Crystal; Symmetry; Theory; Mg phonon band center [cm⁻¹]; Hg phonon band center [cm⁻¹]; Zn phonon band center [cm⁻¹]; Se phonon band center [cm⁻¹]
Mg2HgZn2Se5; I-4m2; r²SCAN+rVV10; 255; 61; 141; 148